Computed values

- W2IrB2 in Cmmm: r2SCAN bulk modulus K 348 GPa